Calculated properties

formula & symmetry & case & experiment & functional & remark & result \\
\hline
β-SiC & - & silicon-site niobium (NbSi), sublattice concentration 1/27 & undoped SiC (3C, F-43m): band gap = 2.36 eV (298 K) & HSE06 & - & calculated largest energy gap near the Fermi level 2.159 eV; calculated energy of the lowest unoccupied state relative to the highest occupied state 0.000 eV \\
ZnMnSiO5 & P-1 & Re substituting for Mn (site 1 of 2), 1 in 4 & - & HISS & not the ground state; doubtful & calculated largest energy gap near the Fermi level 1.597 eV \\
ZnS & No. 8 & sulfur-site carbon (CS) (site 4 of 5), sublattice concentration 1/20 & undoped ZnS (phase not stated): band gap = 3.68 eV (bulk, approximate value) & r2SCAN & doubtful: the moment doesn't fit the electron count, so bands are partly filled on this k-mesh & calculated largest energy gap near the Fermi level 2.071 eV; calculated energy of the lowest unoccupied state relative to the highest occupied state 0.000 eV \\
SrBi2O4 & No. 12 & oxygen-site sulfur (SO) (site 2 of 4), S doping level: 12.5% & - & r2SCAN+rVV10 & - & calculated largest energy gap near the Fermi level 2.858 eV; calculated energy of the lowest unoccupied state relative to the highest occupied state 2.858 eV \\
Sr2MoO5 & No. 12 & strontium-site rubidium (RbSr) (6-fold site), sublattice concentration 1/8 & - & HSE06 & - & calculated largest energy gap near the Fermi level 2.151 eV; calculated energy of the lowest unoccupied state relative to the highest occupied state 1.829 eV; total magnetization of the cell 1 Bohr magnetons; highest spin magnetic moment among all atomic sites 0.912 Bohr magnetons \\
Ba2LaSbO6 & No. 12 & oxygen-site fluorine (FO) (4-fold site), sublattice concentration 1/24 & - & AM05 & - & calculated largest energy gap near the Fermi level 2.460 eV; calculated energy of the lowest unoccupied state relative to the highest occupied state 0.000 eV \\
chalcopyrite MgSiP2 & - & magnesium-site rhodium (RhMg), sublattice concentration 1/16 & undoped MgSiP2 (chalcopyrite, I-42d): band gap = 2.03 eV & r2SCAN+D3(BJ) & - & calculated largest energy gap near the Fermi level 0.484 eV; calculated energy of the lowest unoccupied state relative to the highest occupied state 0.000 eV \\
ZrMo2O8 & P-3m1 & - & - & HSE06+D3(BJ) & - & calculated largest energy gap near the Fermi level 4.613 eV; calculated energy of the lowest unoccupied state relative to the highest occupied state 4.613 eV \\